Cu<sub>2</sub>YZr [Fm-3m] by PBEsol+SOC (remark: doubtful) → total magnetic moment per atom 0.00 μB/atom